Simulation summary

We ran harmonic transition-state theory on r2SCAN+rVV10//rev-vdW-DF2 on the reaction CH3NC(CH2)NCH3* → CH3NCNCH3* + CH2* on Si-terminated CoSi2(111) precovered with 16.1 Si per nm² (1.12 nm² cell) (remark: the same calculation in rev-vdW-DF2 missed its lab check on clean surfaces' barriers; the barrier may be too high, as the path starts above the reactants' lowest state; the surface itself rearranges) and found that its log10(k_1/s⁻¹), forward step, T = 200 °C is -8.2, its log10(k_1/s⁻¹), forward step, T = 300 °C is -4.3, its log10(k_1/s⁻¹), forward step, T = 400 °C is -1.6 and its base-10 logarithm of the per-site reverse rate constant in s⁻¹ at 300 °C and unit coverages is 4.6. We ran harmonic transition-state theory on rev-vdW-DF2 on the reaction PH3* → PH2* + H* on Si-terminated PtSi(011) (axes b < a < c) (remark: this method missed its lab check on barriers) and found that its log10(k_1/s⁻¹), forward step, T = 200 °C is 9.7, its log10(k_1/s⁻¹), forward step, T = 300 °C is 10.2, its log10(k_1/s⁻¹), forward step, T = 400 °C is 10.6, its base-10 logarithm of the per-site reverse rate constant in s⁻¹ at 300 °C and unit coverages is 2.0 and its log10 γ at 300 °C, γ = reaction probability per gas-surface collision is -0.1. When the reaction HI* → H* + I* on Al-terminated θ-CuAl2(001) is calculated with harmonic transition-state theory on optB88-vdW//rev-vdW-DF2 (remark: the same calculation in rev-vdW-DF2 missed its lab check on barriers), the log10(k_1/s⁻¹), forward step, T = 200 °C is 12.3, the log10(k_1/s⁻¹), forward step, T = 300 °C is 12.3, the log10(k_1/s⁻¹), forward step, T = 400 °C is 12.3, the base-10 logarithm of the per-site reverse rate constant in s⁻¹ at 300 °C and unit coverages is -0.5 and the log10 γ at 300 °C, γ = reaction probability per gas-surface collision is -0.1. When the reaction MoH(Cp)* → Mo(Cp)* + H* on Mo(110) is calculated with harmonic transition-state theory on RPBE//rev-vdW-DF2, the log10(k_1/s⁻¹), forward step, T = 200 °C is 9.6, the log10(k_1/s⁻¹), forward step, T = 300 °C is 10.2, the log10(k_1/s⁻¹), forward step, T = 400 °C is 10.6 and the base-10 logarithm of the per-site reverse rate constant in s⁻¹ at 300 °C and unit coverages is 10.7. We ran harmonic transition-state theory on RPBE//rev-vdW-DF2 on the reaction Rh(CH2CHCH2)3* → Rh(CH2CHCH2)2(CH2CHCH)* + H* on Rh(111) precovered with 3.8 NH per nm² (1.57 nm² cell) (remark: may be too fast, as any rise to the separated fragments isn't counted; the reactant is unbound in this method, so this means little) and found that its log10(k_1/s⁻¹), forward step, T = 200 °C is 3.8, its log10(k_1/s⁻¹), forward step, T = 300 °C is 5.5 and its log10(k_1/s⁻¹), forward step, T = 400 °C is 6.7. When SiH₃OC(CF₃)(CHC(CF₃)(O))(ads) → SiH₂OC(CF₃)(CHC(CF₃)(O))(ads) + H(ads) on Ir(111) is calculated with harmonic transition-state theory on optB88-vdW//rev-vdW-DF2 (remark: the same calculation in rev-vdW-DF2 missed its lab check on barriers; the path may rise further; it probably has a faster way to split; only an estimate, as no saddle converged), the log10(k_1/s⁻¹), forward step, T = 200 °C is 12.1, the log10(k_1/s⁻¹), forward step, T = 300 °C is 12.2, the log10(k_1/s⁻¹), forward step, T = 400 °C is 12.3 and the log10 γ at 300 °C, γ = reaction probability per gas-surface collision is -3.2. We ran harmonic transition-state theory on r2SCAN+rVV10//rev-vdW-DF2 on the ligand dissociation step Al(N(CH₃)₂)Br₂_ads → AlBr₂_ads + N(CH₃)₂_ads on the Al-terminated Al₃Ta(110) slab (remark: the same calculation in rev-vdW-DF2 missed its lab check on barriers) and found that its log10(k_1/s⁻¹), forward step, T = 200 °C is 1.0, its log10(k_1/s⁻¹), forward step, T = 300 °C is 3.2, its log10(k_1/s⁻¹), forward step, T = 400 °C is 4.7, its base-10 logarithm of the per-site reverse rate constant in s⁻¹ at 300 °C and unit coverages is 8.4 and its log10 γ at 300 °C, γ = reaction probability per gas-surface collision is 0.0. We ran harmonic transition-state theory on optB88-vdW//rev-vdW-DF2 on cleavage of hydrogen from surface-bound CHOH, with HCO and H both staying adsorbed, on C54-TiSi₂(111) terminated by silicon (remark: the same calculation in rev-vdW-DF2 missed its lab check on barriers) and found that its log10(k_1/s⁻¹), forward step, T = 200 °C is 9.1, its log10(k_1/s⁻¹), forward step, T = 300 °C is 9.8, its log10(k_1/s⁻¹), forward step, T = 400 °C is 10.3 and its base-10 logarithm of the per-site reverse rate constant in s⁻¹ at 300 °C and unit coverages is 1.8.